## Lu2Mg (space group #194)
SevenNet-0 (machine-learned potential) results
remark: without LO-TO splitting
top zone-centre optical mode: 179 cm⁻¹

## LaYO2 (space group #166)
hybrid DFT (HSE06) results
formation energy per atom: -3.0 eV/atom

## LiAg3TiSe2S2 (space group #35)
DFT (PBEsol) results
B_0: 37 GPa

## Zr2Nb2AlGa (space group #63)
r2SCAN+SOC results
computed band gap E_g: 0.0 eV

## Y3Au2Ga (space group P4/mmm)
PET-MAD-S 1.6 (machine-learned potential) results
elastic constant C44: 32.12 GPa
ν_H: 0.324
longitudinal sound speed in the polycrystalline material: 3.579 km/s
transverse sound velocity v_t of the polycrystalline aggregate: 1.825 km/s
Debye temperature derived from elastic moduli: 213.9 K

## TiZn6Rh (space group #225)
DFT (PBEsol) results
frequency of the lowest Γ-point optical mode (negative values denote imaginary frequencies): 92.54 cm⁻¹
electron-phonon coupling constant λ: 0.398
electron mean free path (EMFP) at 300 K: 4.111 nm

## Ag5Pd (space group #189)
DFT (r2SCAN) results
remark: without LO-TO splitting
top zone-centre optical mode: 173 cm⁻¹

## Ca2HgZnSe4 (space group #160), at the lattice parameters of Ca2HgZnS4
DFT (r2SCAN) results
remark: doubtful
one-third of the trace of the high-frequency dielectric tensor: 5.704
mean long-wavelength refractive index: 2.388